Calculated properties

We ran r2SCAN+D3(BJ)-ATM+SOC on a neutral Zn vacancy (next to 4 Te) in MgZn3SeTe3 (Cm) (32-atom cell, from the pure elements) (remark: doubtful: it includes the strain energy of another functional's geometry) and found that its formation energy E_f is 2.58 eV. When MgLaY (No. 107) is calculated with r²SCAN, the density of states within about 0.2 eV of the Fermi energy is 1.225 states/eV per atom and the mean Fermi velocity ⟨vF⟩ is 2.178 10⁵ m/s. When the CaLaAgTe₃(010) surface (No. 11) (8.7 Å thin film) is calculated with TASK, the ionization potential (IP) is 4.95 eV. We ran r2SCAN+D3(BJ)-ATM on Hg substituting for Li in LiVN2 (I-42d) (1 in 8) (remark: doubtful: the moment doesn't fit the electron count, so bands are partly filled on this k-mesh) and found that its net spin magnetisation per cell is 0.778 μ_B and its maximum local spin moment is 0.151 μ_B. We ran HSE12s on the (110) surface of Ta5W4Al (P4/mmm) (4.6 Å film) and found that its calculated band gap is 0.00 eV. We ran MS0 on a neutral Si-on-Sn antisite defect (Si(Sn)) (site 5 of 5) in Sn₅Ge₃Si₄ (No. 6) (24-atom supercell, elemental reference states) (remark: doubtful: it includes the strain energy of another functional's geometry) and found that its formation energy E_f is 0.07 eV. We ran PBEsol+DMFT on the SrRu₂Ge₂(010) surface (No. 70) (7.8 Å thin film) and found that its calculated band gap is 0.00 eV. When PbHf2ZrO7 (P21/m) is calculated with LAK (remark: doubtful: it includes the strain energy of another functional's geometry), the formation energy per atom is -3.44 eV/atom.